DFT results

| compound | space group | case | theory | remark | result |
|---|---|---|---|---|---|
| tetragonal AuIrTi4 (1 1 0) | P4/mmm, tetragonal | film thickness 6.4 Å | r²SCAN+SOC | doubtful: it includes the strain energy of another functional's geometry | surface energy γ 2.14 J m⁻² |
| orthorhombic Ga2Co (0 0 1) | Cmcm, orthorhombic | film thickness 22.4 Å | HSE06 | doubtful: it includes the strain energy of another functional's geometry | surface energy γ 1.45 J m⁻² |
| monoclinic VP4 (0 0 1) | C2/m, monoclinic | film thickness 14.6 Å | r²SCAN-L | - | density of electronic states g(E) within roughly 0.2 eV on either side of the Fermi level 0.351 states/eV per atom |
| monoclinic GaIn3P4 | Pm, monoclinic | Fe-for-Ga substitution (Fe_Ga), 1 in every 4 substituted | r²SCAN+rVV10 | - | cell spin magnetic moment 5 Bohr magnetons; maximum local spin moment 3.593 Bohr magnetons |
| La2RuAgC | P4/mmm | neutral La interstitial, 30-atom cell | r2SCAN | - | density of electronic states g(E) within roughly 0.4 eV on either side of the Fermi level 0.586 states/eV per atom |
| trigonal ZnHg2CdS4 (11-20) | P3m1, trigonal | film thickness 6.1 Å | HSE06 | - | calculated bandgap 2.44 eV |
| orthorhombic NiAg4Fe5 | Pmmm, orthorhombic | - | PBEsol | - | net magnetization 1.45 Bohr magnetons per atom |
| monoclinic BeNa2S2 | C2/c, monoclinic | - | HSEsol | - | calculated largest energy gap near the Fermi level 4.479 eV; calculated HOMO-LUMO gap 4.479 eV |